{"formula": "gas-phase reaction HfCp2Cl2 + cyclo[OSiH2OSiH2OSiH2] → Hf(OSiH2OSiH2OSiH2(cyclo[CHCHCHCHCH]))CpCl2", "case": "second reactant: a molecular model of a siloxane ring of three Si; surface modeled: silica", "xc": "ωB97X-D3(BJ)", "Hf–C distance in the product (broken bond) [Å]": 4.06, "Mayer's bond order for the ruptured hafnium-carbon bond in the reaction product": 0.00, "new Hf–O bond length in the product [Å]": 1.94, "Mayer bond order of the new Hf-O bond in the product": 1.00, "new Si–C bond length in the product [Å]": 1.89, "Mayer bond order of the new Si-C bond in the product": 0.91}
{"formula": "the gas-phase reaction Hf(N(CH3)2)3Cp + cyclo[OSiH2OSiH2] → Hf(OSiH2OSiH2(cyclo[CHCHCHCHCH]))(N(CH3)2)3", "case": "second reactant: a molecular model of a siloxane ring of two Si; surface modeled: silica", "xc": "ωB97X-D3(BJ)", "Hf–C distance in the product (broken bond) [Å]": 4.07, "Mayer's bond order for the ruptured hafnium-carbon bond in the reaction product": 0.02, "new Hf–O bond length in the product [Å]": 1.99, "Mayer bond order of the new Hf-O bond in the product": 0.91, "new Si–C bond length in the product [Å]": 1.89, "Mayer bond order of the new Si-C bond in the product": 0.90}